| Compound | Symmetry | Method | ΔE_mix vs. P3̄1m TiPd₂O₆ and P3̄1m HfPd₂O₆ [meV per atom] |
|---|---|---|---|
| HfTiPd₄O₁₂ | C2/m, no. 12 | r²SCAN | 7.768 |